Simulation summary

crystal	case	functional	remark	result
reaction Ru(CH3)Cp(CO)2* → Ru(CH3)(CO)2* + (Cp)* on Ru(0001)	-	rev-vdW-DF2	this method missed its lab check; it probably has a faster way to split; DFT didn't follow the whole path	activation energy from the adsorbed reactant 0.74 eV; E_TS − E(gas-phase reactant) -2.09 eV
CH3NH2(a) → CH3NH(a) + H(a) on the Mo(111) facet	-	RPBE//rev-vdW-DF2	-	activation energy from the adsorbed reactant 0.97 eV; E_TS − E(gas-phase reactant) 0.25 eV
NCCN(a) → CCN(a) + N(a) on the Rh(211) facet	-	RPBE//rev-vdW-DF2	-	activation energy from the adsorbed reactant 0.54 eV
the reaction BO* → B* + O* on Ir(111)	-	RPBE//rev-vdW-DF2	-	activation energy from the adsorbed reactant 2.49 eV
loss of one H atom from adsorbed CH3OH to the surface, forming CH2OH* and H*, on Si-terminated NiSi2(111)	-	r²SCAN+rVV10//rev-vdW-DF2	the same calculation in rev-vdW-DF2 missed its lab check	activation energy from the adsorbed reactant 1.76 eV; E_TS − E(gas-phase reactant) 1.16 eV
reaction ScCl* → Sc* + Cl* on Al/Sc-terminated Al3Sc(111) precovered with 12.1 N per nm²	1.16 nm² of surface per periodic cell	rev-vdW-DF2	this method missed its lab check on clean surfaces' barriers; the surface itself rearranges; the layer has a lower arrangement that the search missed; the barrier may be too high, as the path starts above the reactants' lowest state; the layer rearranges into a higher form than its reference, and a lower one may exist; may include a further rebuilding of the surface	activation energy from the adsorbed reactant 1.31 eV
reaction cyclo[C(CH2CH3)(SiCl)CHCHCHCH]* → cyclo[C(CH2CH3)(Si)CHCHCHCH]* + Cl* on Ni/Si-terminated NiSi(010) (axes b < a < c)	-	r²SCAN+rVV10//rev-vdW-DF2	the same calculation in rev-vdW-DF2 missed its lab check	activation energy from the adsorbed reactant 0.32 eV
the reaction tmm* → CH2C(CH)CH2* + H* on Al-terminated θ-CuAl2(001)	tmm: trimethylenemethane	r²SCAN+rVV10//rev-vdW-DF2	the same calculation in rev-vdW-DF2 missed its lab check; the surface itself rearranges	activation energy from the adsorbed reactant 2.06 eV
elementary step CH2C(C)CH2* + * → CH2C(C)CH* + H* on tetragonal MoSi2(112) with Si termination	-	RPBE//rev-vdW-DF2	the surface itself rearranges	activation energy from the adsorbed reactant 1.52 eV